Calculated properties

Task: estimate the HSE06 result for N vacancy close to the GaN(0001)/Al2SiO5 interface (GaN side of interface 2, the N-face (000-1) of GaN facing Al2SiO5, 0.8 Å in, 3 Ga and 1 Si neighbours) (remark: one site in one model; a metastable level; includes a wider rearrangement of the stack; this method missed its lab check).
Answer: +2/+1 CTL referenced to the VBM of amorphous Al2SiO5 1.65 eV and (+2/+1) charge transition level below the CBM of amorphous Al2SiO5 4.06 eV